Computed values

| Formula | Case | Functional | Remark | Result |
|---|---|---|---|---|
| Si dangling bond back-bonded to three N atoms near the interface of Si3N4 on the polar faces of Al0.25Ga0.75N | 5.1 Å into the amorphous Si3N4 from interface 2, the N face, (000-1), of Al0.25Ga0.75N against Si3N4, total charge 0, reaction: among the atoms of Si-H + NH3, a step that breaks Si-H, Si-H and N-H and forms Si-H, Si-H and H-N | HISS | one path at one site in one model; not checked against measurements | E_FS − E_IS 0.00 eV |
| hexagonal La2O3 | substitutional N on the O site (N_{O}), net spin moment: 0 μB for charge +1, 1 μB for charge 0, metastable defect configuration for charge +1 | HISS | one charge is never the lowest (negative U); a lower electronic state was found; the host itself traps this carrier about as well; this method missed its lab check | (+1/0) level relative to the valence band maximum 0.52 eV; (+1/0) level's depth below the conduction band minimum 5.37 eV |